DFT results

band alignment in G0W0 (on r²SCAN's bands) gives the (0001) surface of KAs4O6I in P6/mmm an ionisation energy by G0W0 at the most stable face of 7.31 eV and an electron affinity by G0W0 of 2.72 eV.
band alignment in G0W0 (on r²SCAN's bands) gives hexagonal As4 Cs1 I1 O6 (0001) in P6/mmm an ionisation energy by G0W0 at the most stable face of 7.40 eV and an electron affinity by G0W0 of 2.84 eV.
band alignment in G0W0 (on r²SCAN's bands) predicts that orthorhombic O1 S2 W1 (1 0 0) in C222₁ has an ionisation energy by G0W0 at the most stable face of 7.09 eV and an electron affinity by G0W0 of 5.00 eV.
band alignment in G0W0 (on r²SCAN's bands) predicts that the (0001) surface of ArHgAs4O6 in P6/mmm has an ionisation energy by G0W0 at the most stable face of 8.63 eV and an electron affinity by G0W0 of 3.99 eV.
band alignment in G0W0 (on r²SCAN's bands) gives the (010) surface of Li4TlSbO6 in C2/m an ionisation energy by G0W0 at the most stable face of 7.07 eV and an electron affinity by G0W0 of 3.70 eV.